First-principles data

r2SCAN run on CaGdHg2(110) surface (Fm-3m) finished: E_surf = 0.8 J/m^2
r2SCAN+rVV10 run on Te2Se3Br(100) surface (P-1) finished: E_surf = 0.2 J/m^2